Simulation summary

## Zn2GaSbN4 (P21/c)
r2SCAN+rVV10 results
V/N: 13 Å3/atom

## SrSiB2O6 (P1)
DFT (r2SCAN) results
formation energy per atom: -2.9 eV per atom

## chromium thorium nitride CrTh2N4 (I4/mmm), (1 1 4) facet
DFT (r2SCAN) results
surface energy per unit area: 1.3 J/m^2

## molybdenum silicide Mo5Si2 (P2)
DFT (r2SCAN) results
V/N: 15 Å3/atom